Relaxed structures from a DFT study of an O vacancy holding one H in amorphous In-Al-Zn oxide (In:Al:Zn = 3:1:2)

They can include metastable forms and reference structures, such as a clean host or a free molecule. Learned potentials proposed many of the starting structures, and made any amorphous part.

A periodic cell (Al11HIn33O87Zn22, charge +1), relaxed in r2SCAN:
154
Lattice="12.4054 0 0 0 12.4054 0 0 0 12.4054" pbc="T T T"
Zn 11.256 7.455 0.044
O 8.396 9.514 0.016
O 6.918 12.325 0.038
O 6.16 5.166 0.135
In 10.445 4.273 0.231
In 7.717 1.832 0.395
O 2.702 7.321 0.421
O 5.3 9.8 0.444
O 8.369 4.04 0.464
O 2.005 4.377 0.484
Zn 1.195 6.062 0.475
Zn 0.897 2.651 0.559
In 4.264 5.989 0.558
O 11.896 9.286 0.633
O 3.776 0.367 0.793
Zn 10.585 1.001 1.019
In 6.828 8.4 1.044
In 10.012 10.219 1.015
O 11.495 2.735 1.196
In 5.482 11.668 1.355
In 3.97 2.568 1.538
O 6.195 2.475 1.705
O 7.815 6.538 1.652
O 12.255 6.635 1.653
In 3.282 9.023 1.703
In 6.844 4.503 2.043
O 4.902 7.579 1.954
O 0.962 11.505 1.953
O 8.989 1.728 2.115
O 1.918 2.013 2.127
O 4.508 4.579 2.178
O 10.182 5.186 2.349
O 10.313 11.804 2.345
O 10.018 8.394 2.401
Al 9.308 6.735 2.58
In 12.334 8.463 2.738
In 2.682 12.397 2.66
O 4.087 10.701 2.834
O 6.881 11.868 2.926
O 1.922 8.758 3.2
O 4.291 1.385 3.294
Zn 6.191 1.376 3.295
In 9.848 3.285 3.274
Zn 12.012 5.493 3.263
O 6.732 8.955 3.252
Zn 12.023 11.596 3.324
In 8.844 0.233 3.64
Al 5.445 7.806 3.63
Zn 0.803 2.355 3.652
O 7.904 4.138 3.784
Al 4.335 5.109 3.847
O 11.842 3.723 4.025
O 5.788 6.134 4.059
Al 6.953 10.488 4.064
O 2.755 5.718 4.221
O 11.661 9.894 4.195
O 9.051 6.964 4.332
O 0.127 0.66 4.444
O 12.319 7 4.402
O 8.64 10.677 4.499
In 9.776 8.943 4.639
Zn 2.091 7.478 4.656
O 9.826 1.712 4.75
O 2.831 12.22 4.816
O 7.174 1.423 4.907
O 4.336 8.402 4.873
O 4.551 3.775 4.955
Zn 3.723 1.878 5.069
In 3.884 10.457 5.123
In 7.659 5.713 5.188
O 1.854 2.563 5.409
Zn 6.229 3.082 5.549
O 5.937 10.865 5.456
Zn 11.114 0.624 5.834
Zn 12.213 3.53 5.955
In 2.594 4.558 6.053
Zn 12.311 9.817 6.064
In 1.45 0.417 6.208
O 1.328 8.445 6.316
In 6.635 0.165 6.501
O 7.605 3.986 6.527
In 12.119 6.92 6.525
Zn 5.032 7.351 6.525
O 10.707 8.517 6.506
O 5.074 1.671 6.644
O 0.628 5.082 6.622
In 9.052 2.422 6.695
O 6.85 6.822 6.69
O 12.142 11.591 6.785
O 11.205 2.265 6.899
O 3.621 6.148 6.911
O 8.707 0.339 6.981
O 3.107 10.824 7.165
O 8.281 9.684 7.272
Zn 9.016 7.982 7.696
O 3.161 3.477 7.796
O 9.085 6.098 7.947
O 4.845 8.761 7.944
In 2.603 8.886 7.949
Zn 6.476 9.884 7.853
Al 4.581 2.518 8.129
O 1.6 0.791 8.21
In 9.36 11.189 8.201
In 7.149 5.32 8.297
O 6.066 11.78 8.336
H 0.332 3.461 8.465
Zn 4.023 11.923 8.487
O 9.283 3.071 8.632
O 11.72 6.865 8.646
O 5.645 3.775 8.772
Zn 1.726 2.624 8.928
In 3.679 5.516 8.902
In 11.277 2.714 9.102
O 2.338 7.162 9.148
In 0.346 11.702 9.069
O 5.604 6.428 9.24
O 11.007 10.504 9.181
O 4.132 1.315 9.306
Zn 11.562 8.71 9.26
O 1.118 9.56 9.399
Al 5.458 8.118 9.544
O 11.185 0.726 9.578
Zn 0.705 5.934 9.563
O 1.902 4.515 9.814
In 9.99 5.989 9.807
O 6.818 9.234 9.782
O 9.537 8.155 9.891
O 8.609 11.893 10.042
Zn 8.536 3.022 10.329
O 7.904 4.954 10.395
In 6.567 12.37 10.364
O 11.012 4.288 10.592
O 4.161 8.611 10.597
O 4.52 11.531 10.598
Al 10.04 0.211 10.795
O 6.863 2.111 10.81
Al 8.137 8.687 10.827
In 5.709 3.874 10.897
In 2.032 8.242 10.947
O 1.419 12.021 10.865
O 3.962 5.155 11.044
O 1.645 2.333 11.143
In 3.157 0.805 11.171
Al 2.643 3.878 11.314
O 0.341 6.995 11.263
Al 4.214 10.079 11.493
O 9.529 1.706 11.63
O 7.194 7.39 11.601
O 4.08 2.77 11.845
O 9.758 6.266 12.034
Al 7.879 5.789 12.096
O 10.896 11.8 12.143
O 2.591 9.95 12.289
In 0.616 11.006 12.403

A periodic cell (Al11HIn33O87Zn22, charge +1), relaxed in HSE06:
154
Lattice="12.4054 0 0 0 12.4054 0 0 0 12.4054" pbc="T T T"
Zn 11.253 7.451 0.049
O 8.397 9.5 0.034
In 0.624 11.01 0.005
O 6.917 12.327 0.05
O 6.153 5.157 0.144
In 10.424 4.258 0.222
In 7.711 1.825 0.405
O 2.733 7.322 0.393
O 5.308 9.795 0.445
O 8.36 4.03 0.462
O 2.009 4.399 0.465
Zn 1.207 6.091 0.456
Zn 0.919 2.675 0.557
In 4.26 5.967 0.564
O 11.894 9.302 0.643
O 3.796 0.366 0.8
Zn 10.581 1.009 1.006
In 6.826 8.384 1.047
In 10.017 10.222 1.001
O 11.504 2.74 1.149
In 5.488 11.654 1.355
In 3.987 2.562 1.546
O 12.254 6.625 1.639
O 6.203 2.474 1.717
O 7.804 6.528 1.658
In 3.293 9.018 1.694
O 0.976 11.541 1.939
In 6.845 4.496 2.036
O 4.9 7.577 1.952
O 8.993 1.731 2.119
O 1.939 2.024 2.123
O 4.508 4.574 2.188
O 10.308 11.798 2.331
O 10.172 5.17 2.35
O 10.022 8.369 2.391
Al 9.299 6.717 2.576
In 12.328 8.443 2.725
In 2.699 12.401 2.657
O 4.084 10.698 2.826
O 6.883 11.872 2.926
O 1.915 8.724 3.153
O 6.72 8.962 3.242
O 4.289 1.385 3.302
Zn 6.189 1.373 3.309
In 9.827 3.282 3.289
Zn 11.995 5.486 3.257
Zn 12.031 11.593 3.305
In 8.847 0.22 3.623
Zn 0.809 2.351 3.647
Al 5.436 7.814 3.626
O 7.903 4.154 3.771
Al 4.338 5.109 3.856
O 11.824 3.706 4.011
O 5.777 6.147 4.063
Al 6.956 10.49 4.058
O 2.763 5.713 4.237
O 11.662 9.881 4.163
O 9.034 6.961 4.322
O 0.125 0.661 4.435
O 12.322 6.993 4.395
O 8.645 10.66 4.477
Zn 2.074 7.476 4.636
In 9.782 8.929 4.598
O 9.798 1.693 4.747
O 2.818 12.199 4.809
O 7.155 1.428 4.929
O 4.341 8.422 4.872
O 4.556 3.781 4.965
Zn 3.722 1.892 5.073
In 3.906 10.47 5.127
In 7.644 5.712 5.174
O 1.853 2.565 5.411
O 5.947 10.884 5.446
Zn 6.218 3.078 5.597
Zn 11.12 0.643 5.826
Zn 12.215 3.537 5.942
Zn 12.289 9.817 6.044
In 2.596 4.561 6.064
In 1.444 0.411 6.191
O 1.323 8.45 6.318
In 6.633 0.165 6.511
O 7.624 3.992 6.522
In 12.133 6.929 6.521
Zn 5.025 7.347 6.529
O 10.697 8.497 6.461
O 0.628 5.092 6.603
O 5.065 1.665 6.665
In 9.038 2.408 6.696
O 6.836 6.785 6.683
O 12.149 11.596 6.756
O 11.179 2.29 6.884
O 3.621 6.137 6.925
O 8.69 0.338 6.997
O 3.139 10.811 7.164
O 8.287 9.696 7.307
Zn 9.042 7.995 7.694
O 3.159 3.484 7.805
O 4.85 8.758 7.946
In 2.6 8.898 7.945
Zn 6.484 9.887 7.893
O 9.057 6.119 7.998
Al 4.569 2.52 8.144
O 1.577 0.781 8.186
In 9.355 11.201 8.214
In 7.137 5.323 8.297
O 6.077 11.792 8.354
H 0.319 3.458 8.487
Zn 4.036 11.928 8.493
O 9.266 3.024 8.633
O 11.715 6.874 8.633
O 5.651 3.762 8.778
Zn 1.736 2.607 8.944
In 3.671 5.524 8.91
In 11.256 2.717 9.09
O 2.352 7.183 9.146
O 11.023 10.517 9.137
In 0.346 11.717 9.077
O 5.592 6.426 9.235
O 4.094 1.321 9.311
Zn 11.577 8.719 9.292
O 1.131 9.572 9.401
Al 5.454 8.112 9.541
O 11.193 0.74 9.595
Zn 0.714 5.963 9.559
O 1.905 4.536 9.82
In 9.988 6.003 9.823
O 6.829 9.203 9.794
O 9.573 8.165 9.943
O 8.617 11.893 10.051
Zn 8.524 3.023 10.332
O 7.874 4.941 10.4
In 6.583 12.374 10.383
O 10.962 4.28 10.581
O 4.164 8.639 10.584
O 4.539 11.548 10.62
Al 10.044 0.215 10.799
O 6.854 2.103 10.828
Al 8.145 8.67 10.846
In 5.714 3.871 10.898
In 2.051 8.259 10.939
O 1.424 12.02 10.875
O 3.98 5.145 11.04
O 1.673 2.337 11.132
In 3.164 0.807 11.188
Al 2.657 3.882 11.308
O 0.345 7.039 11.252
Al 4.223 10.09 11.498
O 9.513 1.692 11.643
O 7.199 7.379 11.616
O 4.088 2.776 11.865
O 9.752 6.248 12.041
Al 7.872 5.774 12.096
O 10.902 11.795 12.135
O 2.6 9.949 12.292
